Computed values

crystal; symmetry; method; mean imaginary part of the interband dielectric function from 800 to 2500 nm
Rh2TaAl; I4/mmm; r2SCAN; 22